Relaxed structures from a DFT study of Se on As's site next to Sn on Ga's site in GaAs (F-43m)

They can include metastable forms, forms that only their symmetry keeps from distorting, and reference structures, such as a clean host or a free molecule. Many lattices were held, and may come from another functional. Learned potentials proposed many of the starting structures, and made any amorphous part.

A supercell with the defect (107 As, 107 Ga, 1 Se and 1 Sn atoms), relaxed in r2SCAN:
216
Lattice="0 0 -17.0037 17.0042 0 0 0 -17.0043 0" pbc="T T T"
Ga 11.334 -17.002 -17
Ga 2.816 -14.154 -16.971
Ga 14.131 -14.131 -16.983
Ga 17.002 -11.334 -17
Ga 8.521 -8.521 -17
Ga 5.736 -5.736 -16.999
Ga 2.968 -2.968 -16.967
Ga 14.154 -2.816 -16.971
As 7.082 -15.588 -15.588
As 12.739 -15.58 -15.578
As 4.257 -12.745 -15.585
As 9.914 -12.75 -15.586
As 15.58 -12.739 -15.578
As 1.417 -9.918 -15.586
As 7.086 -9.918 -15.586
As 12.75 -9.914 -15.586
As 4.254 -7.088 -15.585
As 9.918 -7.086 -15.586
As 15.588 -7.082 -15.588
As 7.088 -4.254 -15.585
As 12.745 -4.257 -15.585
As 1.395 -4.233 -15.589
As 4.233 -1.394 -15.589
As 9.918 -1.417 -15.586
As 1.408 -15.5 -15.504
As 15.5 -1.407 -15.504
Ga 2.816 -16.969 -14.156
Ga 5.667 -14.17 -14.168
Ga 11.326 -14.166 -14.165
Ga 2.833 -11.334 -14.166
Ga 8.499 -11.335 -14.168
Ga 14.165 -11.326 -14.165
Ga 0 -8.501 -14.17
Ga 5.666 -8.505 -14.167
Ga 11.335 -8.499 -14.168
Ga 2.832 -5.66 -14.176
Ga 8.505 -5.666 -14.167
Ga 14.17 -5.666 -14.168
Ga 5.66 -2.832 -14.176
Ga 11.334 -2.832 -14.166
Ga 16.97 -2.816 -14.156
Ga 8.501 0 -14.17
Ga 14.123 -16.983 -14.119
Ga 16.983 -14.122 -14.119
As 7.084 -12.753 -12.753
As 12.75 -12.75 -12.751
As 4.252 -9.92 -12.752
As 9.919 -9.918 -12.753
As 1.418 -7.082 -12.757
As 7.086 -7.086 -12.756
As 12.753 -7.084 -12.753
As 9.92 -4.252 -12.752
As 4.249 -4.249 -12.755
As 1.412 -1.412 -12.754
As 7.082 -1.418 -12.757
As 4.257 -15.585 -12.744
As 9.914 -15.586 -12.749
As 15.578 -15.578 -12.736
As 1.416 -12.726 -12.727
As 15.586 -9.914 -12.749
As 15.585 -4.257 -12.745
As 12.726 -1.416 -12.727
Ga 17.002 -17.001 -11.333
Ga 2.833 -14.166 -11.333
Ga 8.499 -14.169 -11.335
Ga 14.164 -14.164 -11.323
Ga -0.001 -11.324 -11.323
Ga 5.668 -11.337 -11.336
Ga 11.335 -11.335 -11.334
Ga 2.836 -8.502 -11.34
Ga 8.503 -8.503 -11.337
Ga 14.169 -8.499 -11.334
Ga 0 -5.671 -11.333
Ga 5.671 -5.671 -11.342
Ga 11.337 -5.668 -11.336
Ga 2.83 -2.83 -11.339
Ga 8.502 -2.836 -11.34
Ga 14.166 -2.832 -11.333
Ga 5.672 0 -11.333
Ga 11.324 0.001 -11.323
As 1.417 -15.586 -9.918
As 7.086 -15.587 -9.918
As 12.749 -15.586 -9.914
As 4.252 -12.753 -9.92
As 9.919 -12.754 -9.918
As 15.586 -12.749 -9.914
As 1.421 -9.92 -9.921
As 7.086 -9.921 -9.921
As 12.754 -9.919 -9.918
As 4.255 -7.087 -9.925
As 9.921 -7.086 -9.921
As 15.587 -7.086 -9.918
As 1.418 -4.251 -9.921
As 7.087 -4.255 -9.925
As 12.753 -4.252 -9.92
As 4.251 -1.417 -9.921
As 9.92 -1.42 -9.921
As 15.586 -1.417 -9.918
Ga 8.521 -17.001 -8.519
Ga 0 -14.17 -8.501
Ga 5.666 -14.168 -8.504
Ga 11.335 -14.169 -8.497
Ga 2.837 -11.339 -8.503
Ga 8.503 -11.337 -8.502
Ga 14.169 -11.335 -8.497
Ga 5.671 -8.505 -8.505
Ga 11.338 -8.503 -8.502
Ga 17.001 -8.521 -8.519
Ga 2.839 -5.673 -8.513
Ga 8.505 -5.67 -8.505
Ga 14.168 -5.666 -8.504
Ga -0.001 -2.837 -8.503
Ga 5.673 -2.839 -8.513
Ga 11.339 -2.836 -8.503
Ga 2.838 0.001 -8.503
Ga 14.17 0 -8.501
As 4.255 -15.586 -7.087
As 9.918 -15.587 -7.085
As 15.588 -15.588 -7.083
As 1.418 -12.755 -7.084
As 7.087 -12.756 -7.086
As 12.753 -12.753 -7.083
As 4.255 -9.925 -7.088
As 9.921 -9.921 -7.086
As 15.587 -9.918 -7.085
As 1.429 -7.126 -7.126
As 7.088 -7.088 -7.088
As 12.756 -7.087 -7.086
As 4.259 -4.258 -7.096
As 9.925 -4.255 -7.088
As 15.586 -4.255 -7.087
As 1.421 -1.421 -7.088
As 7.126 -1.429 -7.126
As 12.755 -1.418 -7.084
Ga 2.835 -14.173 -5.664
Ga 8.505 -14.168 -5.664
Ga 14.17 -14.17 -5.665
Ga 0 -11.335 -5.67
Ga 5.672 -11.342 -5.671
Ga 11.337 -11.337 -5.666
Ga 2.839 -8.513 -5.673
Ga 8.505 -8.505 -5.67
Ga 14.168 -8.505 -5.664
Ga -0.002 -5.737 -5.735
Ga 5.673 -5.673 -5.672
Ga 11.342 -5.672 -5.671
Ga 2.844 -2.844 -5.683
Ga 8.513 -2.839 -5.673
Ga 14.173 -2.834 -5.664
Ga 0.006 -0.006 -5.675
Ga 5.738 0.002 -5.734
Ga 11.335 0 -5.67
As 7.088 -15.585 -4.254
As 12.747 -15.586 -4.255
As 9.921 -12.753 -4.251
As 15.586 -12.747 -4.255
As 1.417 -9.92 -4.252
As 7.088 -9.925 -4.255
As 12.753 -9.921 -4.251
As 4.259 -7.097 -4.259
As 9.925 -7.088 -4.255
As 15.585 -7.088 -4.254
As 1.424 -4.349 -4.348
As 7.097 -4.259 -4.259
As 4.349 -1.424 -4.347
As 9.92 -1.417 -4.252
As 1.4 -15.587 -4.24
As 4.25 -12.754 -4.25
As 12.754 -4.249 -4.25
As 15.587 -1.4 -4.24
Ga 2.973 -16.961 -2.975
Ga 16.962 -2.973 -2.975
Ga 14.16 -16.975 -2.816
Ga 5.661 -14.175 -2.832
Ga 11.336 -14.167 -2.831
Ga 16.975 -14.16 -2.816
Ga 2.831 -11.338 -2.831
Ga 8.503 -11.34 -2.835
Ga 14.167 -11.336 -2.831
Ga -0.001 -8.504 -2.837
Ga 5.673 -8.513 -2.839
Ga 11.34 -8.503 -2.835
Ga 2.846 -5.684 -2.842
Ga 8.513 -5.673 -2.839
Ga 14.175 -5.661 -2.832
Ga 5.684 -2.846 -2.842
Ga 11.338 -2.831 -2.831
Ga 8.504 0.002 -2.837
Se 2.025 -2.025 -2.035
As 4.235 -15.587 -1.398
As 9.918 -15.587 -1.417
As 15.517 -15.517 -1.406
As 1.413 -12.753 -1.414
As 7.083 -12.756 -1.418
As 12.733 -12.733 -1.415
As 4.252 -9.92 -1.418
As 9.922 -9.922 -1.421
As 15.587 -9.918 -1.417
As 1.42 -7.088 -1.421
As 7.126 -7.126 -1.431
As 12.756 -7.083 -1.418
As 4.349 -4.349 -1.418
As 9.921 -4.252 -1.418
As 15.587 -4.235 -1.398
As 7.088 -1.42 -1.421
As 12.753 -1.413 -1.414
Sn 0.207 -0.207 -0.183
Ga 8.502 -14.171 0
Ga 5.672 -11.334 0.001
Ga 11.327 -11.327 0.001
Ga 2.837 -8.504 0.001
Ga 14.171 -8.502 0
Ga 0.005 -5.674 -0.006
Ga 11.334 -5.672 0.001
Ga 8.504 -2.837 0.001
Ga 5.674 -0.005 -0.006
